Computed values

glassy As-S-Sb-Ga (31 at.% S, 17 at.% Sb and 13 at.% Ga, balance As) by r²SCAN+rVV10 (remark: a learned potential made the glass) => gravimetric density 4.470 g/cc, tensile modulus 31.8 GPa, mean coordination number (MCN) 2.97, mean bond distance 2.468 Å, formation energy -0.186 eV per atom
amorphous Zn54In35Zr11 oxide by r²SCAN+rVV10 (remark: a learned potential made the glass) => gravimetric density 6.073 g/cc, tensile modulus 98.3 GPa, average cation coordination number 4.89, mean bond distance 2.076 Å, formation energy -1.91 eV per atom
glassy aluminum hafnium scandium oxide (Hf/(Al+Hf+Sc) = 0.24, Sc/(Al+Hf+Sc) = 0.14) by r²SCAN+rVV10 (remark: a learned potential made the glass) => gravimetric density 5.117 g/cc, tensile modulus 145 GPa, average cation coordination number 5.14, mean bond distance 1.941 Å, formation energy -3.43 eV per atom
melt-quenched amorphous Co-P-Nb (18 at.% P and 8 at.% Nb, balance Co) by r2SCAN meta-GGA (remark: a learned potential made the glass) => gravimetric density 8.244 g/cc, mean coordination number (MCN) 12.1, mean bond distance 2.525 Å, formation energy -0.136 eV per atom